TaVMoO8 in Cm, -1.5% biaxial strain in the (010) plane; DFT-PBEsol; lattice constant a 19.64 Å; lattice constant b 3.771 Å; lattice constant c 3.848 Å; density 5.312 g/cm³; mean distance to the nearest neighbour 1.791 Å; shortest distance from Ta to its first shell of neighbours 1.866 Å